Computed values

Within LDA against the same mixture relaxed again, ordered Cs0.5Rb0.5Au (R-3m, rhombohedral) (compare: mixture) is found to have an E(compound) − E(competing-phase mixture) in DFT-LDA of 140 meV atom⁻¹. Al6CuOs3 (P4/mmm, tetragonal) (compare: mixture) was studied in LDA against the same mixture relaxed again, where its E(compound) − E(competing-phase mixture) in DFT-LDA equals 22 meV atom⁻¹. Li4CoFeS4 (P1) (compare: mixture) was studied in LDA against the same mixture relaxed again, where its E(compound) − E(competing-phase mixture) in DFT-LDA equals 116 meV atom⁻¹. Ti2B (I4/mcm, tetragonal) (compare: mixture) was studied in LDA against the same mixture relaxed again, where its E(compound) − E(competing-phase mixture) in DFT-LDA equals 161 meV atom⁻¹.